With PBEsol on HSE06 geometries, we obtain for the Ga_Zr-F_O associate in monoclinic zirconium(IV) oxide (charge +1, spin 1/2, on the O site with 3 Zr at a mean 2.09 Å, about C1 symmetry, nucleus: O with 1 Ga at 2.12 Å and 2 Zr at 2.30 to 2.33 Å, with the most spin) (remark: a lower, rearranged state exists) an isotropic hyperfine interaction with the oxygen-17 nucleus of -23.8 MHz, a ¹⁷O anisotropic HFCC A_aniso (A∥ = A_iso + 2A_aniso) of -90.1 MHz, a ¹⁷O quadrupolar coupling constant C_Q of -8.81 MHz and a Voronoi atomic spin population ρ of 0.627 electrons. Calculations on the V_O-Sc_Mg associate in magnesium monoxide in Fm-3m, cubic (charge 0, spin 1/2, about C2v symmetry, nucleus: O with 5 Mg at 2.03 to 2.14 Å and 1 Sc at 2.21 Å, 2.21 Å from the atom with the most spin, mean of 2 alike) with PBEsol on HSE06 geometries yield an isotropic hyperfine interaction with the oxygen-17 nucleus of -6.76 MHz, a ¹⁷O anisotropic HFCC A_aniso (A∥ = A_iso + 2A_aniso) of -5.77 MHz, a ¹⁷O quadrupolar coupling constant C_Q of -0.70 MHz and a Voronoi atomic spin population ρ of 0.047 electrons. Calculations on the Sr_Hf-C_O associate in ordered Hf0.5Zr0.5O2 in Pc, monoclinic (polar orthorhombic phase, Hf and Zr in alternate (001) planes, charge -1, spin 1/2, on the O site with 2 Hf and 1 Zr at a mean 2.11 Å, about C1 symmetry, nucleus: O with 2 Zr at 2.05 to 2.18 Å and 1 Hf at 2.12 Å, 2.83 Å from the atom with the most spin) with PBEsol on HSE06 geometries yield an isotropic hyperfine interaction with the oxygen-17 nucleus of -11.5 MHz, a ¹⁷O anisotropic HFCC A_aniso (A∥ = A_iso + 2A_aniso) of -3.89 MHz, a ¹⁷O quadrupolar coupling constant C_Q of 1.74 MHz and a Voronoi atomic spin population ρ of 0.029 electrons. With DD-PBE0 on HSE06 geometries, we obtain for Ir_Si in α-quartz silicon(IV) oxide (charge -1, spin 1, about C2 symmetry, nucleus: O with 1 Si at 1.60 Å and 1 Ir at 1.95 Å, 1.95 Å from the atom with the most spin, mean of 2 alike) an isotropic hyperfine interaction with the oxygen-17 nucleus of -6.37 MHz, a ¹⁷O anisotropic HFCC A_aniso (A∥ = A_iso + 2A_aniso) of -9.97 MHz, a ¹⁷O quadrupolar coupling constant C_Q of -4.96 MHz and a Voronoi atomic spin population ρ of 0.107 electrons. Calculations on the O_i-Nb_Hf associate in monoclinic hafnium(IV) oxide in P21/c, monoclinic (charge -2, spin 1/2, about C1 symmetry, nucleus: O with 2 Hf at 2.07 to 2.16 Å, 1 Nb at 2.08 Å and 2 O at 2.31 to 2.37 Å, part of the defect, 2.08 Å from the atom with the most spin) with HSE yield an isotropic hyperfine interaction with the oxygen-17 nucleus of -1.41 MHz, a ¹⁷O anisotropic HFCC A_aniso (A∥ = A_iso + 2A_aniso) of -5.17 MHz, a ¹⁷O quadrupolar coupling constant C_Q of 2.21 MHz, an electric field gradient asymmetry parameter of 0.79, a Voronoi atomic spin population ρ of 0.030 electrons and a site-projected net spin of p character (PAW sphere) of 0.010 electrons. Calculations on Ag_Al in alpha-aluminum(III) oxide in R-3c, rhombohedral (charge 0, spin 1, about C3 symmetry, nucleus: O with 3 Al at 1.84 to 1.99 Å and 1 Ag at 2.13 Å, 2.13 Å from the atom with the most spin, mean of 3 alike) with DD-PBE0 on HSE06 geometries yield an isotropic hyperfine interaction with the oxygen-17 nucleus of -30.9 MHz, a ¹⁷O anisotropic HFCC A_aniso (A∥ = A_iso + 2A_aniso) of -16.4 MHz, a ¹⁷O quadrupolar coupling constant C_Q of 2.80 MHz and a Voronoi atomic spin population ρ of 0.178 electrons. Calculations on the Ti_Ga-Ca_Ga associate in beta-gallium sesquioxide (charge +1, spin 1/2, on the Ga site with 6 O at a mean 2.00 Å and the Ga site with 6 O at a mean 2.00 Å, about C1 symmetry, nucleus: O with 3 Ga at 1.86 to 1.95 Å, 2.76 Å from the atom with the most spin) with r2SCAN on HSE06 geometries (remark: in a test radical the isotropic part was over 25% off the all-electron value) yield an isotropic hyperfine interaction with the oxygen-17 nucleus of -9.75 MHz and a ¹⁷O anisotropic HFCC A_aniso (A∥ = A_iso + 2A_aniso) of -10.4 MHz. With HSE, we obtain for the N_O-N_O associate in argutite (germanium(IV) oxide) (charge 0, spin 1, about C2h symmetry, nucleus: O with 3 Ge at 1.88 to 1.91 Å, 2.68 Å from the atom with the most spin, mean of 4 alike) an isotropic hyperfine interaction with the oxygen-17 nucleus of -4.27 MHz, a ¹⁷O anisotropic HFCC A_aniso (A∥ = A_iso + 2A_aniso) of -2.38 MHz, a ¹⁷O quadrupolar coupling constant C_Q of 7.60 MHz, an electric field gradient asymmetry parameter of 0.10, a Voronoi atomic spin population ρ of 0.030 electrons and an integrated s spin density inside the atomic PAW sphere of 0.001 electrons. Calculations on Ag_Ti in tetragonal strontium titanium trioxide in I4/mcm, tetragonal (charge -2, spin 1/2, about Ci symmetry, nucleus: O with 1 Ti at 1.84 Å, 1 Ag at 2.07 Å and 4 Sr at 2.61 to 2.94 Å, 2.07 Å from the atom with the most spin, mean of 2 alike) with r2SCAN on HSE06 geometries (remark: some of the distortion may be the host's own; in a test radical the isotropic part was over 25% off the all-electron value) yield an isotropic hyperfine interaction with the oxygen-17 nucleus of -76.2 MHz and a ¹⁷O anisotropic HFCC A_aniso (A∥ = A_iso + 2A_aniso) of -20.1 MHz. Calculations on the Zr_Y-Hf_Y associate in cubic yttrium sesquioxide in Ia-3, cubic (charge +1, spin 1/2, on the Y site with 6 O at a mean 2.28 Å and the Y site with 6 O at a mean 2.28 Å, about C1 symmetry, nucleus: O with 4 Y at 2.23 to 2.30 Å, 4.45 Å from the atom with the most spin) with r2SCAN on HSE06 geometries (remark: in a test radical the isotropic part was over 25% off the all-electron value) yield an isotropic hyperfine interaction with the oxygen-17 nucleus of -13.1 MHz and a ¹⁷O anisotropic HFCC A_aniso (A∥ = A_iso + 2A_aniso) of -3.51 MHz.